DFT results

According to DFT (r2SCAN), rhombohedral NaTmO$_2$ (R-3m, no. 166) (remark: 4f levels left out) has a theoretical band gap of 5.09 eV.

According to DFT (r2SCAN), orthorhombic La$_2$MnGe$_6$ (Amm2, no. 38) has a largest atomic moment of 3.27 μB, a magnetisation of 0.00 T, a size of the spin polarisation at Fermi level of 0.0 % and a lead of parallel spins over the best other order of -16 meV per magnetic atom.

According to DFT-PBE, DyPtAl (P-62m) (remark: 4f moments left out) has a magnetic moment of 0.00 μB per atom.

At the HSE06+D3 level, monoclinic CuHgSeI (P2/m, no. 10) shows a theoretical least direct gap of 1.76 eV, a density of 7.30 g/cm³ and an energy above competing phases of 14 meV/atom.

According to DFT-PBE, ZrSiO (P4/nmm) has a formation energy of -1.78 eV per atom.

According to DFT (r2SCAN), tetragonal K$_2$CdSnTe$_4$ (I-42m, no. 121) has a theoretical band gap of 1.05 eV.

According to hybrid DFT (HSE06), orthorhombic Cs$_2$CuP (Cmcm, no. 63) has a volume of 33.6 Å³ per atom.

At the hybrid DFT (HSE06) level, rhombohedral Ac$_3$SbSe$_3$ (R3c, no. 161) shows a theoretical least direct gap of 1.31 eV.

At the DFT (r2SCAN) level, tetragonal Ba$_2$Sc$_2$O$_5$ (P4/mmm, no. 123) shows a formation energy of -3.39 eV per atom.

At the PBEsol, at 300 K with vibrations level, cubic Co$_2$BeSi (Fm-3m, no. 225) shows a volume at 300 K with vibrations by PBEsol of 9.44 Å³ per atom.

At the DFT-PBEsol level, monoclinic Tl$_2$Hg$_2$CdTe$_4$ (Cc, no. 9) shows a magnetic moment of 0.00 μB per atom.

According to DFT (r2SCAN), hexagonal Sc$_2$PdAl$_3$ (P6$_3$/mmc, no. 194) (remark: the magnetic order is undecided) has a largest atomic moment of 0.31 μB, a magnetisation of 0.11 T, a size of the spin polarisation at Fermi level of 49 % and a lead of parallel spins over the best other order of 3 meV per magnetic atom.